O-precovered Ru(0001) (θ = 0.25 ML, hcp hollows, 2×2 structure), reaction HfCl4 → HfCl3* + Cl*, 1.01 nm² cell, gas at 10 Pa by transition-state theory on r²SCAN+rVV10 (remark: this method missed its lab check on sticking probabilities; the product can fall back, so it assumes a further step that takes 1 s) → lg(r_net / s⁻¹) per site, competing pathways excluded, T = 150 °C -1.0, lg(r_net / s⁻¹) per site, competing pathways excluded, T = 250 °C -0.8, lg(r_net / s⁻¹) per site, competing pathways excluded, T = 350 °C -0.7, lg(r_net / s⁻¹) per site, competing pathways excluded, T = 450 °C -0.6
diamond cubic Si in Fd-3m, Se_{Si}–Se_{Si}, net spin 0 μB at charge +2 and 1 μB at charge +1 by r2SCAN (remark: from an extrapolated curve; such barriers missed their lab check, and real ones can be far lower) → classical barrier to electron trapping by the defect in charge state +2, from configuration-coordinate curves 2.26 eV
one V atom on free-standing pristine monolayer 1H-WS2, where it lands, in a periodic sheet of 81 atoms by r²SCAN+rVV10 → ε_HOMO relative to E_vac on the atom's side -4.29 eV, LUMO energy relative to the vacuum level on the atom's side -3.60 eV
gas-phase dissociative ionization e⁻ + MeSH → SMe + H⁺ + 2 e⁻, parent molecule: methanethiol by CCSD(T)//ωB97X-D3(BJ) (remark: not checked against measurements) → thermochemical threshold at 0 K 17.26 eV
wurtzite GaN in P6_3mc, Mn_{Ga}–H_{i}, charge 0, C3v symmetry, local vibrational mode: the highest of 3, mainly a stretch of N-H by r2SCAN → anharmonic fundamental wavenumber without mode coupling 3241 cm⁻¹, first overtone ν02 (anharmonic) 6333 cm⁻¹, anharmonic fundamental wavenumber with deuterium substituted for hydrogen 2389 cm⁻¹, frequency ratio r = ω_H/ωD including anharmonicity 1.357, relative anharmonic shift from the harmonic wavenumber -4.6 %
C at the [-111] Σ13 (431) symmetric tilt grain boundary in fcc Cu, one solute atom per 0.98 nm² by PBEsol (remark: only its sign in r2SCAN was checked against measurements) → Rice-Wang change in work of separation per solute atom, solute at its most stable site on either fracture surface (negative if embrittling) 0.17 eV
the gas-phase reaction TaF4(NEtMe) → TaHF4 + MeN=CHMe by transition-state theory on CCSD(T)//PBE0-D3(BJ) (remark: not checked against measurements; the saddle lies below the separated products) → log10 of the HPL rate constant k∞ in s⁻¹ at 200 °C -6.1, log10 of the HPL rate constant k∞ in s⁻¹ at 300 °C -2.8, log10 of the HPL rate constant k∞ in s⁻¹ at 400 °C -0.4
a-In-Ga-O (cation ratio In:Ga = 1:1), O atom (neighbours Ga at 1.84 Å (which has 4 O), In at 2.16 Å (3 O), In at 2.17 Å (5 O); 3.11 Å from the defect) at interstitial H (charge 0; as a hydroxyl; nearest metals Ga at 2.4 Å, Ga at 2.6 Å, In at 2.7 Å, In at 2.8 Å and Ga at 2.8 Å) by HSE06 on r²SCAN geometries (remark: not checked against measurements; a learned potential made the glass; this form is never the stable one in HSE06) → one-third of the trace of the ¹⁷O hyperfine tensor -45.8 MHz, principal ¹⁷O hyperfine coupling constant of smallest magnitude -33.8 MHz, principal ¹⁷O hyperfine coupling constant of intermediate magnitude -34.3 MHz, largest-magnitude ¹⁷O A-tensor principal component -69.2 MHz
one Au atom on free-standing monolayer h-BN with a single B vacancy by RPBE on r²SCAN+rVV10 geometries (remark: not checked against measurements; assumes that the spin changes freely; leaving the opening costs more) → trans-sheet penetration energy barrier measured from the as-landed position 0.85 eV
AlN in P6_3mc, ordered substitutional alloy with Sc occupying 1/6 of the Al sites, wurtzite structure, neutral Al5ScN6 cell of symmetry P31m, in tension along [0001], other stresses relaxed by r2SCAN → relative change in volume ΔV/V0 under 15% tensile strain 10.1 %, relative change in volume ΔV/V0 under 16% tensile strain 11.0 %, relative change in volume ΔV/V0 under 17.5% tensile strain 12.5 %
pristine (-111) facet of m-HfO2, F atom (in C4F5; bonded to C; F-C 1.38 Å; one of 2 alike) of reacted hexafluorobutadiene (split into C4F5 (on Hf and O) and F (on Hf)), coverage 0.76 per nm² by PBEsol ΔSCF on r²SCAN+rVV10 geometries (remark: its lab check passed, but had no case like this; other products may be lower) → binding energy Eb of the fluorine 1s level with respect to the vacuum level of the surface without adsorbates (calibrated to one measured line) 692.00 eV
a shorted capacitor of tetragonal (P4mm) BaTiO3 (001) between SrO-ended SrRuO3(001) electrodes, 17 cation planes thick, ending in TiO2, cubic perovskite SrRuO3 strained to fit the film, abrupt single-domain model, with Hf in place of all the outermost cations at its top interface by r²SCAN+rVV10 (remark: not checked against measurements; such voltages were far off in lab checks, mostly with the wrong sign) → built-in bias Vbi (TE minus BE electron barrier, D = 0) -0.03 V
H loss from cyclo[C(CH2)CCHCHCH]* to the surface, giving cyclo[C(CH)CCHCHCH]* + H*, on Pt(111) by harmonic transition-state theory on rev-vdW-DF2 (remark: this method missed its lab check on barriers) → log10 of the forward rate constant in s⁻¹ at 200 °C 4.6, log10 of the forward rate constant in s⁻¹ at 300 °C 6.2, log10 of the forward rate constant in s⁻¹ at 400 °C 7.4, log10 of the reverse reaction rate per site in s⁻¹ at unit coverages and 300 °C 6.9
reaction Mo(PhEt)2* → Mo(cyclo[C(CHCH3)CHCHCHCHCH])(PhEt)* + H* on Mo(110) precovered with 4.6 H per nm², 1.75 nm² cell, PhEt: ethylbenzene by harmonic transition-state theory on optB88-vdW//rev-vdW-DF2 (remark: the same calculation in rev-vdW-DF2 missed its lab check on clean surfaces' barriers; any barrier to entering the layer is left out; may be too fast, as any rise to the separated fragments isn't counted) → log10 of the reactive uptake coefficient at 300 °C, excluding site blocking by the layer 0.0
alpha-quartz SiO2, Ga_{Si}–H_{i}, charge -1, spin 1/2, about C1 symmetry, nucleus: Si with 4 O at 1.57 to 1.63 Å, 3.23 Å from the atom with the most spin by PBEsol on HSE06 geometries (remark: this charge is never the stable one) → spin density integrated over the atom's Voronoi cell 0.008 electrons
dissociation of AlFI into AlI and F in the gas phase by B2GP-PLYP-D3(BJ)//ωB97X-D3(BJ) (remark: not checked against measurements) → ΔE_diss(0 K) 4.70 eV
polar orthorhombic Hf0.5Zr0.5O2 (space group 29) with cation-site Y at 12.5% and compensating O vacancies on 3.12% of the O sublattice, (111) film at -2% biaxial strain, one quasi-random Hf14Zr14Y4O62 cell, single domain, axis 1 the long one and 3 along the polarization as counted from fluorite by LDA (remark: not checked against measurements) → elastic constant C11 388 GPa, elastic constant C22 409 GPa, elastic constant C33 408 GPa, elastic constant C23 154 GPa, elastic constant C13 153 GPa, elastic constant C12 178 GPa
the gas-phase reaction AuMe3(py) → AuMe3 + pyridine, py: pyridine by PBE0-D3(BJ) (remark: this method missed its lab check) → bond dissociation energy at 298 K (as an enthalpy) 121.7 kJ/mol, entropy of reaction at 298 K and 1 bar 183 J/(mol K)
amorphous In-Ga-Zn oxide (In:Ga:Zn = 2:1:3), In atom (neighbours O at 2.07, 2.10, 2.15 and 2.25 Å; nearest metal Zn at 2.95 Å; 1.9 Å from the defect) with the most spin in its sphere at an O vacancy (charge +1; the missing O was bonded to 2 In, 1 Ga and 1 Zn; nearest metals In at 1.9 Å, Zn at 2.2 Å, Ga at 2.3 Å, In at 2.8 Å and Zn at 3.7 Å) by HSE06 on r²SCAN geometries (remark: a learned potential made the glass; this form is never the stable one in HSE06) → site-projected s spin magnetisation (PAW sphere) 0.102 electrons, p-projected spin density integrated over the atomic PAW sphere 0.081 electrons, d spin density integrated over the atom's PAW sphere 0.008 electrons
pristine (-111) facet of m-ZrO2, surface O atom (bonded to 2 Zr; level with the surface's top heavy atom; one of 3 alike) by r²SCAN on r²SCAN+rVV10 geometries → ground-state Bader charge of O -1.20 e, Bader charge of O with the core hole (hole charge included) -0.74 e
gas-phase reaction Ir(iPr-amd)(CO)2 + NH3 → Ir(NH2)(CO)2 + HiPr-amd, iPr-amd: N,N'-diisopropylacetamidinato by r²SCAN-D4//PBE0-D3(BJ) (remark: not checked against measurements; the saddle lies below the separated products; the barrier from the reactants' complex may be much higher) → one-step barrier height in enthalpy at 298 K with respect to the free reactants -3.1 kJ/mol
amorphous multicomponent oxide with In, Ga and Zn cations in a mole ratio of 5:1:6, In atom (bonded to 5 O; 2.67 Å from the defect) at interstitial H (charge -1; as a hydroxyl; nearest metals In at 2.6 Å, In at 2.7 Å, In at 2.7 Å, Zn at 2.8 Å and Ga at 2.9 Å) by LAK on r²SCAN geometries (remark: such values missed their lab check, which had only other elements; a learned potential made the glass; metals trap two of the electrons, and in HSE06 such forms are almost never as stable as charge +1; includes a lasting rearrangement of the glass) → ¹¹⁵In nuclear quadrupole coupling constant (C_Q) -190 MHz
adsorbed CH2CHCHCH2 on Si-terminated tetragonal MoSi2(112) by rev-vdW-DF2 (remark: this method missed its lab check) → surface binding energy of the adsorbate, Eb (negative if bound) -2.27 eV, formation energy referenced to gas-phase CH4 and H2 2.50 eV
amorphous multicomponent oxide with In, Ga and Zn cations in a mole ratio of 4:2:3, Ga atom (bonded to 5 O; 3.86 Å from the defect) at interstitial H (charge -1; as H on metal; nearest metals In at 1.8 Å, Ga at 2.3 Å, Ga at 2.7 Å, Zn at 2.8 Å and Zn at 3.0 Å) by r2SCAN (remark: such values missed their lab check; a learned potential made the glass; usually not the lowest form at this charge) → C_Q (e²qQ/h) of ⁷¹Ga 10.1 MHz, η (EFG) 0.76